bare surface of amorphous InGaZnO4, reaction SiH(NMe2)3 → SiH(NMe2)2* + NMe2* (dissociative adsorption), 1.16 nm² cell by transition-state theory on RPBE//r2SCAN+rVV10 (remark: r2SCAN+rVV10 missed its lab check on barriers; a higher saddle may lie on the way; one patch of a glass that a learned potential made) -> log10 of the rate constant of crossing the barrier in s⁻¹ (from the adsorbed state, 100 °C) -2.8, log10 of the rate constant of crossing the barrier in s⁻¹ (from the adsorbed state, 200 °C) 0.5, log10 of the rate constant of crossing the barrier in s⁻¹ (from the adsorbed state, 300 °C) 2.6, log10 of the rate constant of crossing the barrier in s⁻¹ (from the adsorbed state, 400 °C) 4.1
alpha-Ga2O3, Si interstitial, charge +4, no free-carrier scattering, 1e20 defects/cm³ by r2SCAN + T-matrix and Boltzmann transport (remark: this method missed its lab check on dopants that give free carriers; the defect's scattering is probably a little low) -> mean phonon-defect scattering rate from the force-constant change alone (1.5 THz) 13 ns⁻¹, mean phonon-defect scattering rate from the force-constant change alone (2 THz) 43 ns⁻¹, mean phonon-defect scattering rate from the force-constant change alone (3 THz) 270 ns⁻¹, mean phonon-defect scattering rate from the force-constant change alone (4 THz) 210 ns⁻¹, mean phonon-defect scattering rate from the force-constant change alone (6 THz) 200 ns⁻¹, mean phonon-defect scattering rate from the force-constant change alone (8 THz) 260 ns⁻¹